Simulation summary

We ran DFT (r2SCAN) on monoclinic scandium oxide fluoride in No. 14 and found that its a-axis lattice thermal conductivity at room temperature (r2SCAN, phonon BTE) is 6.52 W/m·K, its phonon thermal conductivity along b at room temperature from r²SCAN Boltzmann transport calculations is 8.20 W/m·K, its lattice thermal conductivity along the c axis at room temperature (BTE, r2SCAN) is 9.14 W/m·K, its phonon mean free path at 50% cumulative lattice thermal conductivity at room temperature (BTE, r2SCAN) is 10.3 nm, its mean κ_lat at room temperature with no phonon–isotope scattering (r2SCAN phonon BTE) is 8.02 W/m·K and its fractional four-phonon contribution to the inverse lifetime of heat-carrying phonons at room temperature from Boltzmann transport theory at the r2SCAN level is 8.0 %.

We ran r2SCAN+rVV10 on Sr5Sn2As6 in Pbam and found that its a-axis lattice thermal conductivity at room temperature (r2SCAN, phonon BTE) is 1.38 W/m·K, its phonon thermal conductivity along b at room temperature from r²SCAN Boltzmann transport calculations is 1.34 W/m·K, its lattice thermal conductivity along the c axis at room temperature (BTE, r2SCAN) is 2.90 W/m·K, its phonon mean free path at 50% cumulative lattice thermal conductivity at room temperature (BTE, r2SCAN) is 22.6 nm, its mean κ_lat at room temperature with no phonon–isotope scattering (r2SCAN phonon BTE) is 1.89 W/m·K and its fractional four-phonon contribution to the inverse lifetime of heat-carrying phonons at room temperature from Boltzmann transport theory at the r2SCAN level is 5.3 %.

When AlScCO in No. 186 is calculated with DFT (r2SCAN), the a-axis lattice thermal conductivity at room temperature (r2SCAN, phonon BTE) is 27.74 W/m·K, the phonon thermal conductivity along b at room temperature from r²SCAN Boltzmann transport calculations is 27.74 W/m·K, the lattice thermal conductivity along the c axis at room temperature (BTE, r2SCAN) is 23.81 W/m·K, the phonon mean free path at 50% cumulative lattice thermal conductivity at room temperature (BTE, r2SCAN) is 55.5 nm, the mean κ_lat at room temperature with no phonon–isotope scattering (r2SCAN phonon BTE) is 26.45 W/m·K and the fractional four-phonon contribution to the inverse lifetime of heat-carrying phonons at room temperature from Boltzmann transport theory at the r2SCAN level is 3.0 %.

As measured, Cu2GeS3 (Cc) has a thermal conductivity of 1.2 W/(m K) (polycrystal, 298 K). We ran DFT (r2SCAN) on monoclinic Cu2GeS3 in Cc and found that its a-axis lattice thermal conductivity at room temperature (r2SCAN, phonon BTE) is 6.26 W/m·K, its phonon thermal conductivity along b at room temperature from r²SCAN Boltzmann transport calculations is 6.02 W/m·K, its lattice thermal conductivity along the c axis at room temperature (BTE, r2SCAN) is 6.21 W/m·K, its phonon mean free path at 50% cumulative lattice thermal conductivity at room temperature (BTE, r2SCAN) is 139.4 nm, its mean κ_lat at room temperature with no phonon–isotope scattering (r2SCAN phonon BTE) is 6.12 W/m·K and its fractional four-phonon contribution to the inverse lifetime of heat-carrying phonons at room temperature from Boltzmann transport theory at the r2SCAN level is 12.7 %.

We ran DFT (r2SCAN) on barium zirconium oxide (BaZr2O5) in No. 12 and found that its a-axis lattice thermal conductivity at room temperature (r2SCAN, phonon BTE) is 1.35 W/m·K, its phonon thermal conductivity along b at room temperature from r²SCAN Boltzmann transport calculations is 2.36 W/m·K, its lattice thermal conductivity along the c axis at room temperature (BTE, r2SCAN) is 1.67 W/m·K, its phonon mean free path at 50% cumulative lattice thermal conductivity at room temperature (BTE, r2SCAN) is 2.4 nm, its mean κ_lat at room temperature with no phonon–isotope scattering (r2SCAN phonon BTE) is 1.78 W/m·K and its fractional four-phonon contribution to the inverse lifetime of heat-carrying phonons at room temperature from Boltzmann transport theory at the r2SCAN level is 17.0 %.

When Zn2Ge3O8 in P4332 is calculated with DFT (r2SCAN), the a-axis lattice thermal conductivity at room temperature (r2SCAN, phonon BTE) is 10.97 W/m·K, the phonon thermal conductivity along b at room temperature from r²SCAN Boltzmann transport calculations is 10.97 W/m·K, the lattice thermal conductivity along the c axis at room temperature (BTE, r2SCAN) is 10.97 W/m·K, the phonon mean free path at 50% cumulative lattice thermal conductivity at room temperature (BTE, r2SCAN) is 146.9 nm, the mean κ_lat at room temperature with no phonon–isotope scattering (r2SCAN phonon BTE) is 11.10 W/m·K and the fractional four-phonon contribution to the inverse lifetime of heat-carrying phonons at room temperature from Boltzmann transport theory at the r2SCAN level is 3.0 %.

We ran DFT (r2SCAN) on germanium(IV) sulfide in No. 122 and found that its a-axis lattice thermal conductivity at room temperature (r2SCAN, phonon BTE) is 6.55 W/m·K, its phonon thermal conductivity along b at room temperature from r²SCAN Boltzmann transport calculations is 6.55 W/m·K, its lattice thermal conductivity along the c axis at room temperature (BTE, r2SCAN) is 8.99 W/m·K, its phonon mean free path at 50% cumulative lattice thermal conductivity at room temperature (BTE, r2SCAN) is 37.0 nm, its mean κ_lat at room temperature with no phonon–isotope scattering (r2SCAN phonon BTE) is 7.57 W/m·K and its fractional four-phonon contribution to the inverse lifetime of heat-carrying phonons at room temperature from Boltzmann transport theory at the r2SCAN level is 13.3 %.

When calcium yttrium oxide (CaY2O4) in No. 227 is calculated with DFT (r2SCAN), the a-axis lattice thermal conductivity at room temperature (r2SCAN, phonon BTE) is 16.61 W/m·K, the phonon thermal conductivity along b at room temperature from r²SCAN Boltzmann transport calculations is 16.61 W/m·K, the lattice thermal conductivity along the c axis at room temperature (BTE, r2SCAN) is 16.61 W/m·K, the phonon mean free path at 50% cumulative lattice thermal conductivity at room temperature (BTE, r2SCAN) is 127.8 nm, the mean κ_lat at room temperature with no phonon–isotope scattering (r2SCAN phonon BTE) is 16.70 W/m·K and the r2SCAN four-phonon scattering fraction for heat-carrying modes at room temperature is 3.78 %.

When magnesium cadmium zinc sulfide (Mg2CdZnS4) in No. 121 is calculated with r2SCAN+rVV10, the a-axis lattice thermal conductivity at room temperature (r2SCAN, phonon BTE) is 10.53 W/m·K, the phonon thermal conductivity along b at room temperature from r²SCAN Boltzmann transport calculations is 10.53 W/m·K, the lattice thermal conductivity along the c axis at room temperature (BTE, r2SCAN) is 7.90 W/m·K, the phonon mean free path at 50% cumulative lattice thermal conductivity at room temperature (BTE, r2SCAN) is 133.4 nm, the mean κ_lat at room temperature with no phonon–isotope scattering (r2SCAN phonon BTE) is 9.93 W/m·K and the fractional four-phonon contribution to the inverse lifetime of heat-carrying phonons at room temperature from Boltzmann transport theory at the r2SCAN level is 11.2 %.

When lutetium tungsten oxide (Lu2WO6) in No. 136 is calculated with DFT (r2SCAN), the a-axis lattice thermal conductivity at room temperature (r2SCAN, phonon BTE) is 10.72 W/m·K, the phonon thermal conductivity along b at room temperature from r²SCAN Boltzmann transport calculations is 10.72 W/m·K, the lattice thermal conductivity along the c axis at room temperature (BTE, r2SCAN) is 11.82 W/m·K, the phonon mean free path at 50% cumulative lattice thermal conductivity at room temperature (BTE, r2SCAN) is 42.0 nm, the mean κ_lat at room temperature with no phonon–isotope scattering (r2SCAN phonon BTE) is 11.16 W/m·K and the fractional four-phonon contribution to the inverse lifetime of heat-carrying phonons at room temperature from Boltzmann transport theory at the r2SCAN level is 7.5 %.

We ran DFT (r2SCAN) on CaSiTeO6 in No. 149 and found that its a-axis lattice thermal conductivity at room temperature (r2SCAN, phonon BTE) is 17.35 W/m·K, its phonon thermal conductivity along b at room temperature from r²SCAN Boltzmann transport calculations is 17.35 W/m·K, its lattice thermal conductivity along the c axis at room temperature (BTE, r2SCAN) is 6.15 W/m·K, its phonon mean free path at 50% cumulative lattice thermal conductivity at room temperature (BTE, r2SCAN) is 46.7 nm, its mean κ_lat at room temperature with no phonon–isotope scattering (r2SCAN phonon BTE) is 13.93 W/m·K and its fractional four-phonon contribution to the inverse lifetime of heat-carrying phonons at room temperature from Boltzmann transport theory at the r2SCAN level is 3.3 %.

We ran DFT (r2SCAN) on lithium tantalum oxide (LiTaO2) in No. 194 and found that its a-axis lattice thermal conductivity at room temperature (r2SCAN, phonon BTE) is 36.02 W/m·K, its phonon thermal conductivity along b at room temperature from r²SCAN Boltzmann transport calculations is 36.02 W/m·K, its lattice thermal conductivity along the c axis at room temperature (BTE, r2SCAN) is 8.01 W/m·K, its phonon mean free path at 50% cumulative lattice thermal conductivity at room temperature (BTE, r2SCAN) is 40.9 nm, its mean κ_lat at room temperature with no phonon–isotope scattering (r2SCAN phonon BTE) is 26.80 W/m·K and its fractional four-phonon contribution to the inverse lifetime of heat-carrying phonons at room temperature from Boltzmann transport theory at the r2SCAN level is 8.3 %.

When Hg2CuBSe4 in No. 82 is calculated with DFT (r2SCAN) (remark: without scattering by electrons), the a-axis lattice thermal conductivity at room temperature (r2SCAN, phonon BTE) is 0.69 W/m·K, the phonon thermal conductivity along b at room temperature from r²SCAN Boltzmann transport calculations is 0.69 W/m·K, the lattice thermal conductivity along the c axis at room temperature (BTE, r2SCAN) is 0.59 W/m·K, the mean κ_lat at room temperature with no phonon–isotope scattering (r2SCAN phonon BTE) is 0.67 W/m·K and the κL along the highest-κ direction at room temperature (r2SCAN, BTE) is 0.69 W/m·K.

When chalcopyrite copper gallium selenide is calculated with DFT (r2SCAN), the a-axis lattice thermal conductivity at room temperature (r2SCAN, phonon BTE) is 8.05 W/m·K, the phonon thermal conductivity along b at room temperature from r²SCAN Boltzmann transport calculations is 8.05 W/m·K, the lattice thermal conductivity along the c axis at room temperature (BTE, r2SCAN) is 8.83 W/m·K, the phonon mean free path at 50% cumulative lattice thermal conductivity at room temperature (BTE, r2SCAN) is 292.6 nm, the mean κ_lat at room temperature with no phonon–isotope scattering (r2SCAN phonon BTE) is 8.38 W/m·K and the fractional four-phonon contribution to the inverse lifetime of heat-carrying phonons at room temperature from Boltzmann transport theory at the r2SCAN level is 15.3 %.

Experiment gives TiS2 (P-3m1) a thermal conductivity of 4.2 W/(m K) (single crystal, 3.4e+20 carriers per cm³, in the basal plane, 300 K, n-type, lattice part, electronic part subtracted by Wiedemann-Franz, parallel thermal conductance) and a thermal conductivity of 4.2 W/(m K) (single crystal, along c, 300 K, lattice part, near-stoichiometric, out-of-plane). When TiS2 in Pnma is calculated with DFT (r2SCAN), the a-axis lattice thermal conductivity at room temperature (r2SCAN, phonon BTE) is 5.38 W/m·K, the phonon thermal conductivity along b at room temperature from r²SCAN Boltzmann transport calculations is 3.71 W/m·K, the lattice thermal conductivity along the c axis at room temperature (BTE, r2SCAN) is 2.13 W/m·K, the phonon mean free path at 50% cumulative lattice thermal conductivity at room temperature (BTE, r2SCAN) is 7.8 nm, the mean κ_lat at room temperature with no phonon–isotope scattering (r2SCAN phonon BTE) is 3.76 W/m·K and the fractional four-phonon contribution to the inverse lifetime of heat-carrying phonons at room temperature from Boltzmann transport theory at the r2SCAN level is 12.0 %.

We ran DFT (r2SCAN) on SmTiO3Cl in C2/m and found that its a-axis lattice thermal conductivity at room temperature (r2SCAN, phonon BTE) is 2.68 W/m·K, its phonon thermal conductivity along b at room temperature from r²SCAN Boltzmann transport calculations is 4.15 W/m·K, its lattice thermal conductivity along the c axis at room temperature (BTE, r2SCAN) is 1.60 W/m·K, its phonon mean free path at 50% cumulative lattice thermal conductivity at room temperature (BTE, r2SCAN) is 12.6 nm, its mean κ_lat at room temperature with no phonon–isotope scattering (r2SCAN phonon BTE) is 2.77 W/m·K and its fractional four-phonon contribution to the inverse lifetime of heat-carrying phonons at room temperature from Boltzmann transport theory at the r2SCAN level is 10.9 %.